{"compound": "IrV2RuO6", "space_group": "R3", "method": "r²SCAN+rVV10", "average DOS within approximately ±0.2 eV of the Fermi level [states/eV per atom]": 0.502, "spin polarization ratio near the Fermi energy [%]": 100, "maximum spin magnetic moment on a single atom [μ_B]": 1.710}
{"compound": "LiInOTe", "space_group": "Pmm2, no. 25", "system": "biaxially strained by +1.6% in the (001) plane", "method": "DFT-PBE", "average DOS within approximately ±0.2 eV of the Fermi level [states/eV per atom]": 0.222, "mean carrier speed at the Fermi energy [10⁵ m/s]": 4.238}
{"compound": "ordered Hf₀.₇₅Ti₀.₂₅N", "space_group": "R-3m, no. 166", "method": "LAK", "calculated band-gap energy [eV]": 0.00}
{"compound": "GaS", "space_group": "R3m", "method": "HSE06@PBE", "calculated minimum vertical band gap [eV]": 2.476, "measured": "GaS (hexagonal layered, P63/mmc): smallest direct gap 3.1 eV"}
{"compound": "Ti₃VO₆", "space_group": "R3, no. 146", "method": "MACE-MPA-0 (machine-learned potential)", "remark": "without LO-TO splitting", "highest-frequency Γ mode without LO–TO splitting [cm^-1]": 483}
{"compound": "TiVMnFe", "space_group": "P4mm, no. 99", "method": "WC", "mean carrier speed at the Fermi energy [10⁵ m/s]": 3.597}
{"compound": "Cu₂AuSn", "space_group": "Fm-3m, no. 225", "method": "DFT-r2SCAN", "average DOS within approximately ±0.2 eV of the Fermi level [states/eV per atom]": 0.246, "mean carrier speed at the Fermi energy [10⁵ m/s]": 11.82}
{"compound": "ordered Hf₀.₂₅Ti₀.₇₅O₂", "space_group": "Immm, no. 71", "system": "biaxially strained by +1.2% in the (001) plane", "method": "DFT-r2SCAN", "hole effective mass m_h* harmonically averaged over directions [mₑ]": 2.147, "strain energy [meV atom⁻¹]": 5.779, "mean biaxial stress (tension positive) [GPa]": 7.254}
{"compound": "rock salt scandium nitride", "method": "PET-OMat-S (machine-learned potential)", "Hill-averaged shear modulus G_H [GPa]": 151.8, "Young's modulus (Voigt–Reuss–Hill average) [GPa]": 361.8, "c11 [GPa]": 377.6, "c12 [GPa]": 104.8, "c44 [GPa]": 163.0, "ν_VRH": 0.192}
{"compound": "Fe₃Pt₂Pd₃Ni₄", "space_group": "P2/m, no. 10", "method": "DFT-PBEsol", "a [Å]": 5.263, "cell parameter along the b axis [Å]": 3.661, "lattice parameter c [Å]": 8.294, "density ρ [g/cm³]": 12.13, "average nearest-neighbour interatomic distance [Å]": 2.556, "β (conventional cell) [degrees]": 107.8}
{"compound": "ordered Ca₃Sn₀.₅Ge₀.₅O", "space_group": "P4/mmm, no. 123", "system": "biaxially strained by +2.4% in the (001) plane", "method": "DFT-PBEsol", "volume [A^3/atom]": 21.8}
{"compound": "BSbO₄", "space_group": "P6₄22, no. 181", "method": "DFT-PBE", "remark": "without LO-TO splitting", "highest-frequency Γ mode without LO–TO splitting [cm^-1]": 1035}
{"compound": "CaPbPt3O8", "space_group": "R3m", "method": "DFT (LDA)", "density ρ [g/cm³]": 9.110, "average nearest-neighbour interatomic distance [Å]": 2.061, "a [Å]": 6.250, "lattice parameter c [Å]": 15.53, "average Pb-site bond length (6 nearest neighbors) [Å]": 2.443}
{"compound": "zinc-blende GeC", "space_group": "F-43m", "system": "-2.25% biaxial strain in the (110) plane, other dimensions held", "method": "GLLB-SC", "m_e* [mₑ]": 0.32}
{"compound": "Ba₂BiTaO₆", "space_group": "P4/mmm, no. 123", "system": "constrained to the Sr₂BiTaO₆ lattice", "method": "DFT-r2SCAN", "average nearest-neighbour interatomic distance [Å]": 2.229, "average Ba-site bond length (12 nearest neighbors) [Å]": 3.000}
{"compound": "Mo₆RuNi", "space_group": "Pm-3, no. 200", "system": "ε_[001] = -4.5%, uniaxial", "method": "DFT (LDA)", "average DOS within approximately ±0.2 eV of the Fermi level [states/eV per atom]": 1.235}